When the complexation of aqueous Zr(OH)$_{4}$(H$_{2}$O)$_{2}$ by C$_{3}$H$_{7}$NO$_{2}$ to form Zr(C$_{3}$H$_{6}$NO$_{2}$)(OH)$_{3}$(H$_{2}$O) plus 2 H$_{2}$O (ligand, in any protonation state: L-alaninate) is calculated with ωB97M-V/SMD//B3LYP-D4 with 12 explicit outer waters plus a DLPNO-CCSD(T) correction found without them (remark: not checked against measurements, and ωB97M-V/SMD's mean absolute error on binding constants is 1.8 log units), the log10 equilibrium constant (25 °C) is 2.8. We ran optB88-vdW//rev-vdW-DF2 on Al(iPr-amd)Cl2 adsorbed on Al-terminated θ-CuAl2(001) (iPr-amd: N,N'-diisopropylacetamidinate) (remark: the same calculation in rev-vdW-DF2 missed its lab check on binding energies) and found that its harmonic Gibbs free energy of adsorption at 10 Pa and 200 °C is 0.36 eV, its harmonic Gibbs free energy of adsorption at 10 Pa and 300 °C is 0.72 eV and its harmonic Gibbs free energy of adsorption at 10 Pa and 400 °C is 1.08 eV. When C on Si's site next to interstitial O in beta-Si3N4 in P63/m (charge -1, spin 1/2, about C1 symmetry, nucleus: N with 3 Si at 1.72 to 1.76 Å, 2.92 Å from the atom with the most spin) is calculated with HSE06 (remark: this charge is never the stable one), the l = 1 component of the spin population in the atom's PAW sphere is 0.035 electrons. We ran transition-state theory on rev-vdW-DF2//r²SCAN+rVV10 on the reaction Si2H6(g) → SiH3* + SiH3* (dissociative adsorption) at the two atoms of one dimer (bare Si and bare Si) on H-precovered Si(001)-(2×1), reaction site excepted, with one P atom as the nearest non-bonded top-layer neighbour of like type (no H on P, 2.36 nm² cell) (remark: r2SCAN+rVV10 missed its lab check on barriers) and found that its log10 of the rate in s⁻¹ per unoccupied site for gas-phase reactant at 1 Torr crossing the barrier at 400 °C is 1.3, its log10 of the rate in s⁻¹ per unoccupied site for gas-phase reactant at 1 Torr crossing the barrier at 600 °C is 1.6, its log10 of the rate in s⁻¹ per unoccupied site for gas-phase reactant at 1 Torr crossing the barrier at 800 °C is 1.8, its log10 of the rate in s⁻¹ per unoccupied site for gas-phase reactant at 1 Torr crossing the barrier at 1000 °C is 1.9, its log10 k$_{ads}$→TS (k in s⁻¹) at 400 °C is 9.1 and its log10 k$_{ads}$→TS (k in s⁻¹) at 600 °C is 10.0. When an O atom (bonded to 2 Ga and 1 Zn; 2.68 Å from the defect) at an O vacancy holding one H (charge +1; as H on metal; the missing O was bonded to 1 In and 2 Ga; nearest metals Ga at 1.9 Å, Ga at 1.9 Å, In at 2.7 Å, Zn at 3.4 Å and In at 3.5 Å) in amorphous 1:3:2 indium-gallium-zinc oxide is calculated with r2SCAN (remark: not checked against measurements; a learned potential made the glass; without the cell's charged background, about 0.2 eV higher per unit of positive charge; with the core hole its sign may differ), the O 1s XPS binding energy shift (initial-state approximation) referenced to the mean of all O sites in the defect-free film is 0.27 eV and the O 1s binding energy shift in the initial-state approximation, relative to the same atom without the defect is 0.16 eV. When Ta$_{\mathrm{Ga}}$ in alpha-gallium oxide (charge +2, no free-carrier scattering, 1e20 defects/cm³, averaged over directions) is calculated with PBEsol (partly with r²SCAN force constants) + T-matrix and Boltzmann transport (remark: the same calculation in r2SCAN missed its lab check on dopants that give free carriers; the defect's scattering is probably a little low), the phonon thermal conductivity at 300 K with defect-induced force-constant changes but no mass difference is 13.8 W/m-K. When gaseous As4 (name: tetraarsenic) is calculated with ωB97M-V without VV10//ωB97X-D3(BJ), the μ$_{tot}$ is 0.00 D. We ran HSE06-D3(BJ)//r²SCAN+rVV10 on the reaction [C6H6N]* + MoO2Cl2 → Cl* + [C6H6N]MoO2Cl at a full inhibitor layer of aniline (bound by aniline + OH* → C6H6N* + H2O; 2.7 per nm²) on amorphous TiO$_{2}$ with 4.1 OH/nm² (1.46 nm² cell) (remark: not checked against measurements; one patch of a glass that a learned potential made) and found that its adsorbed-product state energy with respect to the isolated reactants is -1.35 eV and its energy of the separated products relative to the separated reactants is 0.00 eV. When t-phase Hf$_{0.5}$Zr$_{0.5}$O$_{2}$ (space group P42/nmc) with 12.5 cation% Sn (stress-free, one quasi-random Hf14Zr14Sn4O64 cell) is calculated with HSE06 (remark: not checked against measurements; the tetragonal cell is distorted, and is tetragonal only on average), the calculated E$_{g}$ (counting any defect levels) is 5.6 eV. When Sc-substituted wurtzite AlN (33.3% of all cation sites) with neighboring c-plane cation layers filled one by one (stress-free, Al32Sc16N48 cell, uniform polarization reversal through the layered hexagonal structure) is calculated with r²SCAN+rVV10, the V$_{TS}$ per cation is 22.29 Å^3, the axial ratio c/a at the transition state is 1.312 and the calculated E$_{g}$ (at the transition state) is 2.9 eV. When the gas-phase dissociation TaMe4 → TaMe3 + CH3 is calculated with r²SCAN-D4//ωB97X-D3(BJ) (remark: not checked against measurements; a structure keeps a stray imaginary mode; a ground state's spin is unsure), the BDE(0 K) is 2.90 eV. We ran r²SCAN-D4/SMD//B3LYP-D4 on the aqueous reaction H2O2 + SiH(GeH3)3 → H2O + SiH(GeH3)2(OGeH3) (undissociated molecules at 1 mol/L in pure water, no explicit solvent) (remark: checked against only a few measurements) and found that its Gibbs free energy of reaction at 25 °C is -397.8 kJ/mol. When an O atom (bonded to 2 In and 1 Zn; 2.49 Å from the defect) at an O vacancy (charge +2; the missing O was bonded to 2 In and 2 Zn; nearest metals In at 2.2 Å, Zn at 2.3 Å, Zn at 2.4 Å, In at 2.6 Å and Zn at 3.4 Å) in a-InZnO (In:Zn = 1:2) is calculated with LAK on r²SCAN geometries (remark: such values missed their lab check; a learned potential made the glass; includes a lasting rearrangement of the glass), the electric quadrupole coupling constant C_Q of the O-17 nucleus is 5.60 MHz. When a C atom (in C2H5O; bonded to 3 H and C) of reacted EtOH (split into C2H5O (on Zn) and H (on O)) on hydroxylated w-ZnO(0001) with a bridging OH coverage of 5.6 nm⁻² (coverage 0.92 per nm²) is calculated with r²SCAN on r²SCAN+rVV10 geometries (remark: the slab has an unscreened polarization field; other products may be lower), the atoms-in-molecules (AIM) charge on C in the ground state is -0.01 e, the C Bader charge (core-hole state, incl. hole charge) is -1.11 e and the adsorbate's uptake of Bader electrons in response to core ionisation (overstates the charge transfer) is 0.13. When (Zn, Ti)-codoped w-Al$_{0.67}$Sc$_{0.33}$N with Zn on 8.33% and Ti on 8.33% of cation sites (stress-free, one quasi-random Al24Sc16Ti4Zn4N48 cell) is calculated with PBEsol, the static dielectric tensor component ε$_{11}$ = ε$_{22}$ at constant strain (3 ∥ c) is 11.06 and the static dielectric constant along c at fixed strain is 18.16. We ran RPBE on r²SCAN+rVV10 geometries on one Cu atom on free-standing pristine monolayer 1H-WS2 (remark: not checked against measurements) and found that its E$_{b}$ for penetration through the sheet, from the landing site is 5.04 eV.